[r2SCAN+rVV10] B20 manganese silicide (P2_13, no. 198), (201) facet: surface energy σ = 2.2 J/m^2
[r2SCAN] trigonal N1 O1 Zr6 (P-31c, no. 163), (10-11) facet: surface energy σ = 2.0 J/m^2
[r2SCAN] monoclinic Ca1 F4 Mg1 (P2_1/c, no. 14), (100) facet: surface energy σ = 0.6 J/m^2
[r2SCAN] orthorhombic C2 In1 Nb5 (Immm, no. 71), (103) facet: surface energy σ = 2.1 J/m^2
[r2SCAN+rVV10] rhombohedral Ge7 Ho1 Rh3 (R-3c, no. 167), (21-31) facet: surface energy σ = 1.4 J/m^2
[r2SCAN] ScAlN2 (Pmc21), (100) surface: surface energy σ = 1.8 J/m^2
[r2SCAN+rVV10] tetragonal ordered Mg0.5Cd0.5SnP2 (I-4, no. 82), (211) facet: surface energy σ = 0.9 J/m^2
[r2SCAN] Fe3Al2Si4 (Cmcm), (130) surface, no spin: surface energy σ = 2.2 J/m^2
[r2SCAN+rVV10] monoclinic dithallium tritelluride (C2/c, no. 15), (010) facet: surface energy σ = 0.3 J/m^2
[PBEsol] HoNiCu4 (P-6m2), (0001) surface, no spin: surface energy σ = 1.8 J/m^2
[PBEsol] TaV3 (Fm-3m), (110) surface: surface energy σ = 2.6 J/m^2
[r2SCAN] monoclinic Fe2 Ga3 Mn4 (C2/m, no. 12), (001) facet: surface energy σ = 1.7 J/m^2
[r2SCAN] CuInAl4S8 (R3m), (01-15) surface (remark: may be polar): surface energy σ = 0.6 J/m^2
[r2SCAN] Th2Au3Al4Si2 (Cmmm), (111) surface: surface energy σ = 1.5 J/m^2
[r2SCAN] trigonal Ca9 O2 Pb3 (P-3m1, no. 164), (10-10) facet: surface energy σ = 0.8 J/m^2
[r2SCAN+D4] Sb4Te2S (R-3m), (10-14) surface (remark: perhaps lowered by a distortion): surface energy σ = 0.5 J/m^2
[r2SCAN+rVV10] Mg4Te3Se (P-4m2), (100) surface: surface energy σ = 0.5 J/m^2
[r2SCAN] triclinic In5 Sb3 Sn1 Te1 (P1, no. 1), (2-10) facet: surface energy σ = 0.4 J/m^2
[r2SCAN] monoclinic trilithium tantalate (P2/c, no. 13), (110) facet: surface energy σ = 1.0 J/m^2
[r2SCAN] rhombohedral Fe1 Mn3 S6 (R-3, no. 148), (11-26) facet: surface energy σ = 0.4 J/m^2
[r2SCAN] CsCl-type GdAl (Pm-3m), (210) surface (remark: perhaps lowered by a distortion): surface energy σ = 1.2 J/m^2
[r2SCAN] rhombohedral Ag1 Hf4 N3 (R-3m, no. 166), (01-18) facet: surface energy σ = 1.7 J/m^2
[r2SCAN] tetragonal Cu1 In1 Mg2 Se4 (I-42m, no. 121), (110) facet: surface energy σ = 0.5 J/m^2
[r2SCAN+rVV10] orthorhombic Te5 Tm1 (Cmcm, no. 63), (021) facet: surface energy σ = 0.3 J/m^2
[r2SCAN] monoclinic Cs1 In1 S2 (C2/c, no. 15), (001) facet: surface energy σ = 0.2 J/m^2
[r2SCAN] cubic Ni4 Pt1 U1 (F-43m, no. 216), (210) facet: surface energy σ = 2.3 J/m^2
[r2SCAN+rVV10] CsI2F (P4/mmm), (210) surface: surface energy σ = 0.2 J/m^2
[r2SCAN+rVV10] monoclinic ordered AgGaSe0.5S1.5 (C2, no. 5), (210) facet: surface energy σ = 0.6 J/m^2
[r2SCAN] monoclinic ordered AgIn0.5Ga0.5O2 (C2/m, no. 12), (010) facet: surface energy σ = 0.9 J/m^2
[r2SCAN] tetragonal Cd2 In1 Na1 Te4 (I-42m, no. 121), (101) facet: surface energy σ = 0.3 J/m^2
[r2SCAN] tetragonal Al1 Rh1 Sc2 (P4/mmm, no. 123), (103) facet: surface energy σ = 1.5 J/m^2
[r2SCAN] hexagonal Er5 Hg1 Tl3 (P6_3/mcm, no. 193), (0001) facet: surface energy σ = 1.1 J/m^2